DFT results

hybrid DFT (HSE06) run on (11-20) Cs2H6Si surface (P-3m1), 8.6 Å thick film finished: surface energy = 0.29 J/m²
MACE-MPA-0 (machine-learned potential) run on InAl4P4As (Imm2), (010) surface, 7.9 Å film finished: surface energy = 0.70 J/m²
PET-OMat-S (machine-learned potential) run on (100) Bi3Ca2 surface (C2/m), 12.0 Å thick film finished: surface energy = 0.45 J/m²
DFT (r2SCAN) run on (101) AlCo3Pt2 surface (P4/mmm), 10.4 Å thick film finished: surface energy = 2.07 J/m²
hybrid DFT (HSE06) run on (110) FeZn4Zr5 surface (P4/mmm), 9.2 Å thick film (remark: doubtful: it includes the strain energy of another functional's geometry) finished: surface energy = 1.77 J/m²
optPBE-vdW run on (010) Ag2In2S5Zn surface (Cm), 4.0 Å thick film (remark: doubtful: it includes the strain energy of another functional's geometry) finished: surface energy = 0.42 J/m²
hybrid DFT (HSE06) run on (110) B1 PuTe surface, 6.5 Å thick film (remark: doubtful: it includes the strain energy of another functional's geometry) finished: surface energy = 0.18 J/m²
DFT (r2SCAN) run on In4AlN3P2 (R3m), (11-20) surface, 5.5 Å film finished: surface energy = 0.67 J/m²